Calculated properties

V2ThSrO6 [P21/m, monoclinic], temperature: 300 / Boltzmann equation in PET-OMat, on a structure that the potential relaxed and DFT didn't / ratio of coherences' conductivity κC to total lattice thermal conductivity at 300 K (Boltzmann equation, machine-learned force field) 10.95 % / four-phonon scattering fraction for heat-carrying phonons at 300 K (BTE, MLIP) 3.2 % / mean free path above which phonons carry half of the heat at 300 K (Boltzmann transport, machine-learned potential) 39.0 nm / κph(300 K) along a from Boltzmann transport with a machine-learned force field 3.31 W/m-K / MLIP-BTE κl ∥ b at 300 K 5.12 W/m-K / κph ∥ c (300 K, BTE, ML potential) 3.93 W/m-K
LiSe [P63/mmc, hexagonal] / r2SCAN+D4 / volume per atom 19 Å³/atom